Relaxed structures from a DFT study of Ru at the Σ19 (331)[1-10] symmetric tilt grain boundary in fcc Cu

They can include metastable forms and reference structures, such as a clean host or a free molecule. Learned potentials proposed many of the starting structures, and made any amorphous part.

A periodic cell (Cu223Ru), relaxed in r2SCAN with the first 40 atoms held:
224
Lattice="10.1135 0 0 5.0567 11.0209 0 0 0 23.4153" pbc="T T T"
Cu 6.321 10.588 0.041
Cu 8.849 10.588 0.041
Cu 11.377 10.588 0.041
Cu 13.906 10.588 0.041
Cu 3.793 7.366 0.924
Cu 6.321 7.366 0.924
Cu 8.849 7.366 0.924
Cu 11.377 7.366 0.924
Cu 2.528 1.456 1.102
Cu 5.057 1.456 1.102
Cu 7.585 1.456 1.102
Cu 10.113 1.456 1.102
Cu 3.793 3.481 1.735
Cu 6.321 3.481 1.735
Cu 8.849 3.481 1.735
Cu 11.377 3.481 1.735
Cu 5.057 9.271 1.764
Cu 7.585 9.271 1.764
Cu 10.113 9.271 1.764
Cu 12.641 9.271 1.764
Cu 2.528 3.761 21.651
Cu 5.057 3.761 21.651
Cu 7.585 3.761 21.651
Cu 10.113 3.761 21.651
Cu 6.321 8.992 21.681
Cu 8.849 8.992 21.681
Cu 11.377 8.992 21.681
Cu 13.906 8.992 21.681
Cu 5.057 6.966 22.313
Cu 7.585 6.966 22.313
Cu 10.113 6.966 22.313
Cu 12.641 6.966 22.313
Cu 1.264 1.856 22.492
Cu 3.793 1.856 22.492
Cu 6.321 1.856 22.492
Cu 8.849 1.856 22.492
Cu 3.793 5.078 23.374
Cu 6.321 5.078 23.374
Cu 8.849 5.078 23.374
Cu 11.377 5.078 23.374
Cu 5.056 5.63 2.31
Cu 7.585 5.628 2.309
Cu 10.112 5.629 2.312
Cu 12.641 5.628 2.31
Cu 1.263 0.127 2.719
Cu 3.791 0.128 2.716
Cu 6.32 0.127 2.717
Cu 8.848 0.127 2.719
Cu 3.791 7.698 3.339
Cu 6.319 7.698 3.339
Cu 8.845 7.695 3.338
Cu 11.377 7.694 3.338
Cu 10.112 2.148 3.487
Cu 2.528 2.151 3.483
Cu 5.056 2.151 3.481
Cu 7.584 2.15 3.483
Cu 3.793 4.242 4.112
Cu 6.319 4.241 4.112
Cu 8.849 4.236 4.113
Cu 11.377 4.237 4.112
Cu 5.055 9.69 4.285
Cu 7.584 9.69 4.287
Cu 10.111 9.689 4.284
Cu 12.639 9.689 4.287
Cu 7.582 6.249 4.915
Cu 10.111 6.249 4.912
Cu 12.643 6.249 4.915
Cu 5.056 6.256 4.92
Cu 3.791 0.682 5.145
Cu 6.321 0.681 5.145
Cu 1.265 0.682 5.152
Cu 8.846 0.682 5.152
Cu 5.055 2.743 5.846
Cu 8.846 8.254 5.85
Cu 11.376 8.253 5.85
Cu 2.526 2.742 5.853
Cu 7.584 2.743 5.852
Cu 10.112 2.74 5.856
Cu 3.789 8.258 5.855
Cu 6.32 8.258 5.855
Cu 3.794 4.798 6.556
Cu 6.316 4.798 6.556
Cu 8.847 4.802 6.552
Cu 11.376 4.802 6.552
Cu 5.054 10.257 6.792
Cu 7.583 10.255 6.795
Cu 10.111 10.254 6.789
Cu 12.64 10.256 6.796
Cu 5.054 6.824 7.419
Cu 7.579 6.817 7.414
Cu 10.112 6.817 7.41
Cu 12.644 6.818 7.414
Cu 1.26 1.245 7.599
Cu 8.847 1.246 7.599
Cu 3.785 1.256 7.583
Cu 6.322 1.257 7.583
Cu 2.522 3.338 8.222
Cu 5.054 3.332 8.223
Cu 7.586 3.338 8.221
Cu 10.11 3.336 8.222
Cu 6.318 8.815 8.374
Cu 8.84 8.794 8.369
Cu 11.384 8.795 8.369
Cu 13.906 8.816 8.373
Cu 3.793 5.353 8.979
Cu 6.315 5.354 8.979
Cu 8.846 5.36 8.976
Cu 11.376 5.36 8.976
Cu 5.053 10.881 9.408
Cu 7.559 10.879 9.414
Ru 10.11 10.861 9.397
Cu 12.661 10.88 9.415
Cu 5.053 7.233 9.931
Cu 7.573 7.225 9.931
Cu 10.11 7.222 9.931
Cu 12.647 7.225 9.931
Cu 1.254 2.021 9.981
Cu 3.779 2.027 9.975
Cu 6.324 2.029 9.976
Cu 8.849 2.022 9.981
Cu 5.052 4.048 10.609
Cu 2.523 4.053 10.606
Cu 7.583 4.053 10.607
Cu 10.11 4.054 10.606
Cu 6.312 9.126 10.799
Cu 8.835 9.098 10.813
Cu 11.383 9.097 10.811
Cu 13.904 9.126 10.799
Cu 1.264 0.413 11.748
Cu 3.796 0.407 11.736
Cu 6.322 0.407 11.736
Cu 8.854 0.414 11.749
Cu 3.788 5.939 11.669
Cu 6.313 5.939 11.669
Cu 8.842 5.943 11.671
Cu 11.373 5.944 11.671
Cu 3.79 3.661 12.638
Cu 6.326 3.661 12.638
Cu 8.85 3.654 12.633
Cu 11.38 3.654 12.633
Cu 5.056 9.558 12.819
Cu 7.579 9.561 12.821
Cu 10.113 9.561 12.815
Cu 12.646 9.561 12.82
Cu 3.791 7.535 13.445
Cu 6.323 7.535 13.445
Cu 8.85 7.537 13.445
Cu 11.379 7.537 13.445
Cu 2.532 1.742 13.462
Cu 5.059 1.746 13.46
Cu 7.585 1.741 13.463
Cu 10.115 1.746 13.464
Cu 2.526 5.388 14.03
Cu 5.057 5.391 14.022
Cu 7.588 5.388 14.029
Cu 10.114 5.386 14.023
Cu 6.323 10.891 14.427
Cu 8.851 10.891 14.426
Cu 11.379 10.892 14.426
Cu 13.906 10.891 14.426
Cu 3.795 3.312 15.045
Cu 6.321 3.312 15.046
Cu 8.85 3.312 15.046
Cu 11.379 3.312 15.046
Cu 5.059 8.862 15.196
Cu 7.589 8.863 15.197
Cu 10.116 8.866 15.192
Cu 12.643 8.863 15.196
Cu 3.792 6.773 15.826
Cu 6.324 6.773 15.825
Cu 8.852 6.773 15.827
Cu 11.378 6.773 15.827
Cu 2.529 1.324 15.994
Cu 5.057 1.323 15.994
Cu 7.585 1.323 15.995
Cu 10.114 1.323 15.991
Cu 2.529 4.755 16.625
Cu 5.058 4.758 16.624
Cu 7.587 4.755 16.626
Cu 10.115 4.757 16.625
Cu 6.323 10.328 16.856
Cu 8.85 10.328 16.858
Cu 11.379 10.328 16.858
Cu 13.906 10.327 16.856
Cu 1.263 2.753 17.562
Cu 3.793 2.755 17.562
Cu 6.321 2.754 17.562
Cu 8.85 2.753 17.562
Cu 5.058 8.265 17.565
Cu 7.587 8.264 17.564
Cu 10.114 8.266 17.561
Cu 12.642 8.265 17.564
Cu 3.792 6.202 18.268
Cu 6.322 6.201 18.267
Cu 8.849 6.201 18.268
Cu 11.378 6.201 18.268
Cu 5.057 0.75 18.499
Cu 10.113 0.749 18.498
Cu 2.528 0.75 18.499
Cu 7.585 0.75 18.499
Cu 2.527 4.185 19.13
Cu 5.056 4.185 19.131
Cu 7.586 4.184 19.131
Cu 10.113 4.185 19.131
Cu 6.321 9.756 19.3
Cu 8.849 9.757 19.302
Cu 11.377 9.757 19.302
Cu 13.906 9.756 19.3
Cu 5.056 7.665 19.933
Cu 7.584 7.666 19.932
Cu 10.112 7.666 19.93
Cu 12.641 7.667 19.932
Cu 1.263 2.191 20.077
Cu 3.792 2.192 20.076
Cu 6.321 2.192 20.076
Cu 8.849 2.191 20.077
Cu 3.791 5.64 20.698
Cu 6.321 5.64 20.698
Cu 8.849 5.641 20.699
Cu 11.377 5.641 20.698
Cu 2.528 0.121 21.102
Cu 5.057 0.121 21.104
Cu 7.585 0.12 21.102
Cu 10.113 0.12 21.103

A periodic cell (Cu223Ru, net moment 0.4 μB), relaxed in r2SCAN with the first 40 atoms held:
224
Lattice="10.1135 0 0 5.0567 11.0209 0 0 0 23.4153" pbc="T T T"
Cu 6.321 10.588 0.041
Cu 8.849 10.588 0.041
Cu 11.377 10.588 0.041
Cu 13.906 10.588 0.041
Cu 3.793 7.366 0.924
Cu 6.321 7.366 0.924
Cu 8.849 7.366 0.924
Cu 11.377 7.366 0.924
Cu 2.528 1.456 1.102
Cu 5.057 1.456 1.102
Cu 7.585 1.456 1.102
Cu 10.113 1.456 1.102
Cu 3.793 3.481 1.735
Cu 6.321 3.481 1.735
Cu 8.849 3.481 1.735
Cu 11.377 3.481 1.735
Cu 5.057 9.271 1.764
Cu 7.585 9.271 1.764
Cu 10.113 9.271 1.764
Cu 12.641 9.271 1.764
Cu 2.528 3.761 21.651
Cu 5.057 3.761 21.651
Cu 7.585 3.761 21.651
Cu 10.113 3.761 21.651
Cu 6.321 8.992 21.681
Cu 8.849 8.992 21.681
Cu 11.377 8.992 21.681
Cu 13.906 8.992 21.681
Cu 5.057 6.966 22.313
Cu 7.585 6.966 22.313
Cu 10.113 6.966 22.313
Cu 12.641 6.966 22.313
Cu 1.264 1.856 22.492
Cu 3.793 1.856 22.492
Cu 6.321 1.856 22.492
Cu 8.849 1.856 22.492
Cu 3.793 5.078 23.374
Cu 6.321 5.078 23.374
Cu 8.849 5.078 23.374
Cu 11.377 5.078 23.374
Cu 5.057 5.628 2.312
Cu 7.584 5.628 2.311
Cu 10.113 5.628 2.311
Cu 12.641 5.628 2.311
Cu 1.263 0.128 2.715
Cu 3.791 0.129 2.716
Cu 6.32 0.128 2.714
Cu 8.848 0.128 2.716
Cu 3.792 7.694 3.337
Cu 6.32 7.695 3.338
Cu 8.847 7.694 3.338
Cu 11.376 7.695 3.338
Cu 2.529 2.152 3.483
Cu 5.057 2.153 3.483
Cu 7.584 2.152 3.483
Cu 10.111 2.152 3.483
Cu 3.792 4.24 4.116
Cu 6.321 4.241 4.116
Cu 8.849 4.24 4.115
Cu 11.377 4.238 4.111
Cu 5.058 9.689 4.281
Cu 7.582 9.689 4.281
Cu 10.112 9.689 4.279
Cu 12.641 9.689 4.279
Cu 5.056 6.251 4.92
Cu 7.585 6.252 4.92
Cu 10.113 6.25 4.915
Cu 12.642 6.25 4.914
Cu 1.264 0.688 5.14
Cu 3.793 0.684 5.144
Cu 6.321 0.683 5.141
Cu 8.848 0.684 5.144
Cu 3.794 8.256 5.846
Cu 8.848 8.256 5.846
Cu 11.378 8.256 5.846
Cu 2.528 2.743 5.854
Cu 5.057 2.744 5.853
Cu 7.583 2.744 5.853
Cu 10.112 2.744 5.854
Cu 6.321 8.254 5.854
Cu 3.792 4.802 6.561
Cu 6.32 4.805 6.563
Cu 8.848 4.802 6.561
Cu 11.377 4.802 6.555
Cu 5.058 10.261 6.777
Cu 7.584 10.261 6.779
Cu 10.114 10.258 6.783
Cu 12.64 10.258 6.782
Cu 5.056 6.822 7.424
Cu 7.586 6.821 7.423
Cu 10.111 6.821 7.407
Cu 12.646 6.821 7.408
Cu 1.264 1.245 7.588
Cu 3.793 1.245 7.588
Cu 6.32 1.246 7.589
Cu 8.847 1.245 7.588
Cu 2.529 3.334 8.224
Cu 5.057 3.333 8.223
Cu 7.584 3.333 8.223
Cu 10.113 3.334 8.224
Cu 6.322 8.827 8.362
Cu 8.845 8.823 8.356
Cu 11.378 8.816 8.361
Cu 13.912 8.825 8.356
Cu 3.798 5.354 8.989
Cu 6.322 5.357 8.995
Cu 8.845 5.353 8.989
Cu 11.378 5.362 8.975
Cu 5.054 10.881 9.395
Cu 7.586 10.881 9.396
Cu 10.116 10.871 9.398
Cu 12.637 10.872 9.398
Cu 5.064 7.254 9.925
Cu 7.576 7.254 9.924
Cu 10.092 7.25 9.898
Cu 12.662 7.251 9.899
Cu 1.263 2.004 9.966
Cu 3.789 2.003 9.967
Cu 6.319 1.994 9.967
Cu 8.85 2.003 9.967
Cu 2.527 4.033 10.609
Cu 5.058 4.014 10.606
Cu 7.581 4.014 10.607
Cu 10.113 4.033 10.609
Cu 8.846 9.141 10.785
Cu 11.374 9.109 10.799
Cu 13.901 9.143 10.784
Cu 6.317 9.152 10.785
Cu 3.827 5.933 11.642
Cu 6.32 5.924 11.646
Cu 8.812 5.933 11.639
Cu 3.794 0.409 11.749
Cu 6.322 0.398 11.745
Cu 8.848 0.41 11.749
Ru 11.376 6.008 11.687
Cu 1.265 0.419 11.753
Cu 3.794 3.667 12.643
Cu 6.322 3.664 12.642
Cu 8.851 3.667 12.643
Cu 11.379 3.654 12.642
Cu 5.053 9.546 12.81
Cu 7.584 9.547 12.81
Cu 10.112 9.544 12.817
Cu 12.64 9.543 12.816
Cu 3.777 7.517 13.438
Cu 6.318 7.521 13.43
Cu 8.858 7.518 13.434
Cu 2.53 1.744 13.466
Cu 5.055 1.749 13.458
Cu 7.588 1.749 13.459
Cu 10.114 1.743 13.466
Cu 11.374 7.564 13.547
Cu 2.522 5.385 14.048
Cu 5.054 5.387 14.029
Cu 7.588 5.388 14.029
Cu 10.119 5.385 14.049
Cu 6.321 10.884 14.419
Cu 8.85 10.885 14.419
Cu 11.378 10.891 14.421
Cu 13.904 10.885 14.42
Cu 6.321 3.312 15.047
Cu 11.377 3.311 15.048
Cu 3.794 3.312 15.052
Cu 8.848 3.311 15.052
Cu 5.056 8.855 15.184
Cu 7.587 8.855 15.184
Cu 10.104 8.878 15.219
Cu 12.651 8.877 15.219
Cu 3.793 6.775 15.833
Cu 6.322 6.773 15.82
Cu 8.85 6.776 15.831
Cu 11.378 6.78 15.872
Cu 2.529 1.32 15.989
Cu 5.056 1.321 15.989
Cu 7.584 1.32 15.99
Cu 10.112 1.319 15.989
Cu 2.531 4.754 16.635
Cu 5.057 4.758 16.624
Cu 7.587 4.759 16.624
Cu 10.111 4.754 16.634
Cu 6.32 10.322 16.848
Cu 8.843 10.332 16.859
Cu 11.377 10.332 16.865
Cu 13.91 10.332 16.859
Cu 1.264 2.75 17.558
Cu 3.794 2.749 17.564
Cu 8.847 2.749 17.564
Cu 6.321 2.754 17.558
Cu 5.058 8.265 17.56
Cu 7.584 8.265 17.559
Cu 10.11 8.27 17.578
Cu 12.644 8.269 17.578
Cu 3.793 6.201 18.273
Cu 6.321 6.202 18.265
Cu 8.849 6.202 18.273
Cu 11.378 6.198 18.283
Cu 2.525 0.749 18.498
Cu 10.115 0.749 18.498
Cu 5.056 0.75 18.5
Cu 7.584 0.75 18.5
Cu 2.529 4.179 19.134
Cu 5.056 4.184 19.13
Cu 7.586 4.185 19.129
Cu 10.113 4.179 19.135
Cu 6.32 9.757 19.299
Cu 8.847 9.758 19.302
Cu 11.377 9.758 19.307
Cu 13.906 9.758 19.302
Cu 5.056 7.666 19.931
Cu 7.583 7.667 19.931
Cu 10.112 7.667 19.938
Cu 12.641 7.666 19.938
Cu 1.264 2.19 20.077
Cu 3.792 2.189 20.078
Cu 6.321 2.192 20.076
Cu 8.849 2.188 20.078
Cu 3.792 5.639 20.699
Cu 6.32 5.641 20.697
Cu 8.848 5.64 20.699
Cu 11.377 5.639 20.702
Cu 2.528 0.12 21.104
Cu 5.056 0.121 21.104
Cu 7.585 0.121 21.105
Cu 10.113 0.12 21.104

A periodic cell (Cu223Ru), relaxed in r2SCAN with the first 40 atoms held:
224
Lattice="10.1135 0 0 5.0567 11.0209 0 0 0 23.4153" pbc="T T T"
Cu 6.321 10.588 0.041
Cu 8.849 10.588 0.041
Cu 11.377 10.588 0.041
Cu 13.906 10.588 0.041
Cu 3.793 7.366 0.924
Cu 6.321 7.366 0.924
Cu 8.849 7.366 0.924
Cu 11.377 7.366 0.924
Cu 2.528 1.456 1.102
Cu 5.057 1.456 1.102
Cu 7.585 1.456 1.102
Cu 10.113 1.456 1.102
Cu 3.793 3.481 1.735
Cu 6.321 3.481 1.735
Cu 8.849 3.481 1.735
Cu 11.377 3.481 1.735
Cu 5.057 9.271 1.764
Cu 7.585 9.271 1.764
Cu 10.113 9.271 1.764
Cu 12.641 9.271 1.764
Cu 2.528 3.761 21.651
Cu 5.057 3.761 21.651
Cu 7.585 3.761 21.651
Cu 10.113 3.761 21.651
Cu 6.321 8.992 21.681
Cu 8.849 8.992 21.681
Cu 11.377 8.992 21.681
Cu 13.906 8.992 21.681
Cu 5.057 6.966 22.313
Cu 7.585 6.966 22.313
Cu 10.113 6.966 22.313
Cu 12.641 6.966 22.313
Cu 1.264 1.856 22.492
Cu 3.793 1.856 22.492
Cu 6.321 1.856 22.492
Cu 8.849 1.856 22.492
Cu 3.793 5.078 23.374
Cu 6.321 5.078 23.374
Cu 8.849 5.078 23.374
Cu 11.377 5.078 23.374
Cu 5.056 5.63 2.314
Cu 7.585 5.629 2.312
Cu 10.112 5.628 2.309
Cu 12.642 5.628 2.311
Cu 1.263 0.128 2.718
Cu 3.792 0.129 2.715
Cu 6.32 0.13 2.714
Cu 8.848 0.129 2.715
Cu 3.791 7.697 3.34
Cu 6.319 7.698 3.341
Cu 8.847 7.697 3.34
Cu 11.375 7.697 3.335
Cu 2.526 2.155 3.481
Cu 5.057 2.156 3.485
Cu 7.583 2.155 3.484
Cu 10.114 2.155 3.481
Cu 3.793 4.24 4.115
Cu 6.321 4.245 4.119
Cu 8.847 4.239 4.116
Cu 11.376 4.241 4.113
Cu 5.054 9.692 4.284
Cu 7.583 9.693 4.284
Cu 10.11 9.691 4.277
Cu 12.643 9.69 4.277
Cu 5.054 6.256 4.922
Cu 7.585 6.256 4.922
Cu 10.111 6.251 4.913
Cu 12.642 6.25 4.914
Cu 1.262 0.69 5.147
Cu 3.785 0.694 5.141
Cu 6.32 0.685 5.141
Cu 8.854 0.694 5.139
Cu 11.375 8.254 5.833
Cu 2.527 2.749 5.854
Cu 5.059 2.741 5.857
Cu 7.58 2.741 5.857
Cu 10.111 2.75 5.854
Cu 3.793 8.259 5.853
Cu 6.32 8.26 5.856
Cu 8.846 8.259 5.852
Cu 3.796 4.804 6.559
Cu 6.319 4.807 6.564
Cu 8.842 4.804 6.558
Cu 11.376 4.805 6.556
Cu 5.059 10.266 6.785
Cu 7.577 10.267 6.786
Cu 10.095 10.28 6.766
Cu 12.655 10.28 6.766
Cu 5.058 6.826 7.424
Cu 7.58 6.825 7.425
Cu 10.101 6.811 7.412
Cu 12.65 6.811 7.411
Cu 6.318 1.247 7.599
Cu 1.26 1.257 7.596
Cu 3.785 1.258 7.595
Cu 8.85 1.258 7.593
Cu 2.526 3.347 8.225
Cu 5.055 3.338 8.227
Cu 7.581 3.338 8.227
Cu 10.11 3.347 8.225
Cu 6.32 8.822 8.369
Cu 8.824 8.822 8.367
Ru 11.376 8.821 8.383
Cu 13.929 8.823 8.369
Cu 3.795 5.366 8.989
Cu 6.318 5.367 8.992
Cu 8.841 5.366 8.989
Cu 11.375 5.373 8.985
Cu 5.053 10.894 9.402
Cu 7.58 10.893 9.403
Cu 10.107 10.893 9.415
Cu 12.64 10.894 9.414
Cu 5.055 7.248 9.949
Cu 7.578 7.248 9.949
Cu 1.26 2.023 9.977
Cu 3.786 2.019 9.979
Cu 6.316 2.015 9.982
Cu 8.847 2.02 9.979
Cu 10.096 7.231 9.961
Cu 12.651 7.23 9.961
Cu 5.052 4.041 10.607
Cu 7.581 4.041 10.607
Cu 2.523 4.053 10.607
Cu 10.11 4.053 10.607
Cu 11.371 9.126 10.849
Cu 6.313 9.157 10.784
Cu 8.842 9.152 10.791
Cu 13.897 9.153 10.792
Cu 3.795 5.925 11.675
Cu 6.315 5.928 11.668
Cu 8.835 5.924 11.676
Cu 11.372 5.936 11.681
Cu 1.264 0.423 11.753
Cu 3.789 0.424 11.755
Cu 6.32 0.412 11.755
Cu 8.852 0.425 11.755
Cu 3.791 3.64 12.634
Cu 6.321 3.644 12.634
Cu 8.85 3.639 12.633
Cu 11.377 3.642 12.631
Cu 5.054 9.555 12.812
Cu 7.581 9.555 12.812
Cu 10.101 9.563 12.835
Cu 12.647 9.563 12.835
Cu 3.789 7.529 13.444
Cu 6.318 7.528 13.443
Cu 8.848 7.529 13.443
Cu 2.526 1.742 13.478
Cu 5.057 1.737 13.475
Cu 7.583 1.737 13.476
Cu 10.116 1.741 13.479
Cu 11.375 7.54 13.452
Cu 2.525 5.384 14.022
Cu 5.056 5.378 14.024
Cu 7.584 5.378 14.024
Cu 10.113 5.383 14.021
Cu 6.32 10.881 14.43
Cu 8.842 10.886 14.436
Cu 11.376 10.883 14.438
Cu 13.91 10.886 14.436
Cu 3.792 3.312 15.048
Cu 8.848 3.312 15.048
Cu 6.32 3.308 15.051
Cu 11.377 3.316 15.05
Cu 5.058 8.856 15.194
Cu 7.584 8.856 15.194
Cu 10.11 8.857 15.204
Cu 12.645 8.857 15.205
Cu 3.794 6.767 15.825
Cu 6.321 6.766 15.824
Cu 8.848 6.766 15.825
Cu 11.377 6.769 15.828
Cu 2.525 1.322 15.997
Cu 5.053 1.319 15.998
Cu 7.585 1.319 15.998
Cu 10.114 1.322 15.997
Cu 2.529 4.755 16.628
Cu 5.057 4.753 16.627
Cu 7.583 4.753 16.628
Cu 10.112 4.755 16.628
Cu 6.32 10.324 16.859
Cu 8.846 10.323 16.861
Cu 11.377 10.323 16.861
Cu 13.907 10.323 16.861
Cu 6.319 2.749 17.566
Cu 1.263 2.753 17.566
Cu 3.792 2.753 17.564
Cu 8.847 2.752 17.564
Cu 5.058 8.26 17.563
Cu 7.583 8.26 17.563
Cu 10.112 8.26 17.568
Cu 12.642 8.26 17.568
Cu 3.793 6.199 18.27
Cu 6.32 6.198 18.267
Cu 8.847 6.199 18.269
Cu 11.377 6.198 18.271
Cu 2.527 0.749 18.5
Cu 5.055 0.747 18.501
Cu 7.584 0.746 18.501
Cu 10.112 0.748 18.5
Cu 2.528 4.183 19.133
Cu 5.056 4.183 19.132
Cu 7.583 4.183 19.133
Cu 10.112 4.183 19.133
Cu 6.32 9.755 19.302
Cu 8.848 9.754 19.302
Cu 11.377 9.754 19.302
Cu 13.906 9.754 19.302
Cu 5.056 7.665 19.932
Cu 7.583 7.665 19.932
Cu 10.112 7.664 19.934
Cu 12.641 7.664 19.934
Cu 1.263 2.19 20.078
Cu 3.792 2.19 20.077
Cu 6.32 2.189 20.078
Cu 8.848 2.19 20.078
Cu 3.792 5.64 20.699
Cu 6.32 5.641 20.698
Cu 8.848 5.639 20.699
Cu 11.377 5.64 20.699
Cu 2.528 0.12 21.103
Cu 5.056 0.119 21.104
Cu 7.585 0.119 21.104
Cu 10.113 0.12 21.103

A periodic cell (Cu223Ru, net moment 0.6 μB), relaxed in r2SCAN with the first 40 atoms held:
224
Lattice="10.1135 0 0 5.0567 11.0209 0 0 0 23.4153" pbc="T T T"
Cu 6.321 10.588 0.041
Cu 8.849 10.588 0.041
Cu 11.377 10.588 0.041
Cu 13.906 10.588 0.041
Cu 3.793 7.366 0.924
Cu 6.321 7.366 0.924
Cu 8.849 7.366 0.924
Cu 11.377 7.366 0.924
Cu 2.528 1.456 1.102
Cu 5.057 1.456 1.102
Cu 7.585 1.456 1.102
Cu 10.113 1.456 1.102
Cu 3.793 3.481 1.735
Cu 6.321 3.481 1.735
Cu 8.849 3.481 1.735
Cu 11.377 3.481 1.735
Cu 5.057 9.271 1.764
Cu 7.585 9.271 1.764
Cu 10.113 9.271 1.764
Cu 12.641 9.271 1.764
Cu 2.528 3.761 21.651
Cu 5.057 3.761 21.651
Cu 7.585 3.761 21.651
Cu 10.113 3.761 21.651
Cu 6.321 8.992 21.681
Cu 8.849 8.992 21.681
Cu 11.377 8.992 21.681
Cu 13.906 8.992 21.681
Cu 5.057 6.966 22.313
Cu 7.585 6.966 22.313
Cu 10.113 6.966 22.313
Cu 12.641 6.966 22.313
Cu 1.264 1.856 22.492
Cu 3.793 1.856 22.492
Cu 6.321 1.856 22.492
Cu 8.849 1.856 22.492
Cu 3.793 5.078 23.374
Cu 6.321 5.078 23.374
Cu 8.849 5.078 23.374
Cu 11.377 5.078 23.374
Cu 5.058 5.63 2.311
Cu 7.584 5.63 2.312
Cu 10.112 5.629 2.31
Cu 12.642 5.629 2.31
Cu 1.263 0.13 2.719
Cu 3.79 0.13 2.719
Cu 6.32 0.131 2.716
Cu 8.849 0.13 2.718
Cu 3.791 7.701 3.338
Cu 6.319 7.703 3.337
Cu 8.849 7.701 3.338
Cu 11.377 7.7 3.337
Cu 2.527 2.152 3.489
Cu 5.055 2.152 3.485
Cu 7.585 2.152 3.485
Cu 10.113 2.152 3.488
Cu 3.792 4.241 4.113
Cu 6.32 4.239 4.115
Cu 8.85 4.242 4.112
Cu 11.377 4.241 4.114
Cu 5.055 9.696 4.283
Cu 7.584 9.695 4.283
Cu 10.113 9.696 4.281
Cu 12.64 9.696 4.281
Cu 5.056 6.256 4.91
Cu 7.585 6.257 4.91
Cu 10.114 6.258 4.915
Cu 12.64 6.257 4.915
Cu 6.32 0.687 5.149
Cu 1.263 0.689 5.16
Cu 3.791 0.686 5.154
Cu 8.85 0.686 5.153
Cu 6.32 8.264 5.847
Cu 8.849 8.266 5.848
Cu 11.377 8.267 5.849
Cu 13.904 8.265 5.848
Cu 2.528 2.745 5.861
Cu 5.054 2.745 5.855
Cu 7.585 2.745 5.854
Cu 10.112 2.745 5.86
Cu 6.319 4.81 6.549
Cu 3.789 4.807 6.551
Cu 8.849 4.807 6.55
Cu 11.376 4.805 6.554
Cu 5.057 10.265 6.793
Cu 7.582 10.265 6.793
Cu 10.111 10.264 6.792
Cu 12.64 10.263 6.791
Cu 5.056 6.833 7.405
Cu 7.584 6.833 7.405
Cu 10.114 6.832 7.411
Cu 12.639 6.832 7.411
Cu 8.847 1.249 7.602
Cu 1.263 1.258 7.631
Cu 3.793 1.25 7.604
Cu 6.32 1.252 7.6
Cu 2.531 3.341 8.234
Cu 5.059 3.345 8.216
Cu 7.579 3.345 8.215
Cu 10.107 3.34 8.234
Cu 6.32 8.82 8.369
Cu 8.851 8.821 8.368
Cu 11.377 8.821 8.37
Cu 13.902 8.82 8.368
Cu 3.797 5.376 8.962
Cu 6.319 5.372 8.965
Cu 8.841 5.376 8.962
Cu 11.375 5.369 8.966
Cu 5.052 10.868 9.407
Cu 7.586 10.87 9.407
Cu 10.111 10.889 9.407
Cu 12.639 10.889 9.406
Cu 5.052 7.24 9.924
Cu 7.583 7.24 9.923
Cu 10.112 7.235 9.933
Cu 12.637 7.234 9.934
Cu 3.816 2.037 9.982
Cu 6.317 2.028 9.975
Cu 8.818 2.037 9.979
Ru 1.26 2.036 10.111
Cu 2.553 4.116 10.608
Cu 5.061 4.071 10.6
Cu 7.573 4.07 10.599
Cu 10.081 4.114 10.608
Cu 6.316 9.11 10.8
Cu 8.849 9.132 10.788
Cu 11.372 9.14 10.786
Cu 13.896 9.132 10.788
Cu 3.781 0.408 11.737
Cu 6.323 0.414 11.742
Cu 8.867 0.408 11.736
Cu 6.316 5.948 11.667
Cu 3.802 5.963 11.679
Cu 8.829 5.962 11.678
Cu 11.371 5.959 11.682
Cu 1.268 0.322 11.819
Cu 3.798 3.649 12.625
Cu 6.322 3.648 12.627
Cu 8.845 3.649 12.624
Cu 11.378 3.634 12.59
Cu 5.042 9.505 12.826
Cu 7.599 9.504 12.827
Cu 10.113 9.55 12.811
Cu 12.641 9.551 12.811
Cu 2.526 1.74 13.451
Cu 5.058 1.736 13.46
Cu 7.588 1.735 13.459
Cu 10.118 1.74 13.45
Cu 3.779 7.517 13.476
Cu 6.321 7.507 13.466
Cu 8.863 7.516 13.476
Cu 11.378 7.531 13.465
Cu 2.523 5.37 14.022
Cu 5.053 5.372 14.028
Cu 7.589 5.371 14.028
Cu 10.119 5.37 14.022
Cu 6.322 10.866 14.418
Cu 8.847 10.882 14.418
Cu 11.379 10.882 14.423
Cu 13.911 10.881 14.418
Cu 3.792 3.303 15.039
Cu 6.322 3.304 15.042
Cu 8.852 3.304 15.038
Cu 11.379 3.314 15.025
Cu 5.058 8.851 15.209
Cu 7.588 8.851 15.209
Cu 10.116 8.861 15.201
Cu 12.642 8.862 15.202
Cu 3.791 6.763 15.838
Cu 6.322 6.76 15.836
Cu 8.852 6.763 15.838
Cu 11.378 6.765 15.833
Cu 2.525 1.318 15.977
Cu 5.056 1.316 15.988
Cu 7.587 1.315 15.987
Cu 10.118 1.318 15.977
Cu 2.529 4.745 16.626
Cu 5.057 4.745 16.626
Cu 7.587 4.745 16.626
Cu 10.114 4.746 16.625
Cu 6.322 10.325 16.856
Cu 8.85 10.324 16.856
Cu 11.378 10.325 16.858
Cu 13.907 10.324 16.856
Cu 1.264 2.748 17.554
Cu 3.792 2.744 17.558
Cu 6.322 2.745 17.558
Cu 8.851 2.744 17.559
Cu 5.057 8.261 17.571
Cu 7.585 8.261 17.571
Cu 10.115 8.262 17.567
Cu 12.641 8.262 17.567
Cu 3.792 6.196 18.271
Cu 6.321 6.194 18.27
Cu 8.85 6.196 18.271
Cu 11.378 6.194 18.269
Cu 2.528 0.747 18.493
Cu 5.056 0.746 18.498
Cu 7.586 0.746 18.498
Cu 10.114 0.747 18.493
Cu 2.528 4.177 19.131
Cu 5.056 4.177 19.13
Cu 7.585 4.177 19.13
Cu 10.113 4.178 19.131
Cu 6.32 9.755 19.301
Cu 8.849 9.755 19.302
Cu 11.377 9.755 19.302
Cu 13.905 9.755 19.302
Cu 5.056 7.663 19.934
Cu 7.583 7.664 19.934
Cu 10.112 7.664 19.933
Cu 12.64 7.664 19.933
Cu 1.264 2.187 20.075
Cu 3.792 2.187 20.077
Cu 6.321 2.187 20.075
Cu 8.849 2.187 20.077
Cu 3.792 5.638 20.698
Cu 6.32 5.638 20.698
Cu 8.848 5.639 20.697
Cu 11.377 5.639 20.698
Cu 2.528 0.12 21.101
Cu 5.056 0.119 21.104
Cu 7.585 0.119 21.106
Cu 10.114 0.119 21.102
